Computed values

## InNb2Ni2 [P4/mbm, #127]
MACE-MPA-0 (machine-learned potential) results
elastic constant C44: 77.65 GPa
Poisson's ratio (Hill average): 0.343
longitudinal speed of sound in a polycrystal: 5.282 km/s
transverse speed of sound in a polycrystal: 2.582 km/s
elastic Debye temperature: 344.5 K

## HfO8Zr3 [R-3m, #166]
HSE06 results
computed smallest direct gap: 5.380 eV

## NpS [Fm-3m]
PBEsol results
density: 11.25 g/cm³
mean distance to the nearest neighbour: 2.708 Å
lattice constant a: 5.416 Å
mean distance from the S site to its 6 nearest neighbours: 2.708 Å
experiment: a = 5.527 Å

## Sn2BiPSe5 [Cmc21]
PET-OMAD-S (machine-learned potential) results
volume: 26.5 Å³/atom